Formula & System & Functional & Remark & Shortest distance from the molecule's Hf to an inhibitor's C [Å] & Height of the precursor's Hf above the undisturbed layer's top heavy atom [Å] & Net Bader charge of the adsorbed molecule [e] \\
\hline
clean (100)-oriented TiN surface & HfCl4 adsorbed on a full inhibitor layer of aniline (bound by aniline → C6H6N* + ½ H2; 4.5 per nm²), less one molecule per cell,, 1.78 nm² of surface per supercell & r2SCAN+rVV10 & - & 2.66 & 1.0 & -0.11 \\
amorphous Si3N4 with 4.3 NH2 and 4.3 NH per nm² & HfCl4 adsorbed on a full inhibitor layer of benzoic acid (bound by PhCOOH + NH2* → C7H5O2* + NH3; 4.3 per nm²), less one molecule per cell,, 1.16 nm² cell & r2SCAN+rVV10 & one patch of a glass that a learned potential made; the slab has a lower form & 3.69 & 0.5 & -0.02 \\